First-principles data

Within r2SCAN meta-GGA, In substituting for Pb (next to 2 S and 4 Te) in Pb6SSeTe4 (space group P1) (1 in 18) is found to have a substitution energy of 0.56 eV.
Within r²SCAN+SOC, Ge(As) (next to 6 Zr) in As2HfSb2Zr3 (space group P3m1, #156) (1 out of 8) is found to have a substitution energy of 0.93 eV.